DFT results

amorphous SiO2 with an amorphous Hf0.5Zr0.5O2 overlayer, Hf atom (bonded to 6 O at 1.99 to 2.15 Å; 3.7 Å from the defect's centre; 3.3 Å into the amorphous Hf0.5Zr0.5O2 from the interface) at interstitial H (charge +1; 4.6 Å into the amorphous Hf0.5Zr0.5O2 from the interface) in a stack; HSE06 (remark: one small model of the interface); IAO atomic charge of hafnium in the electronic ground state: 1.52 e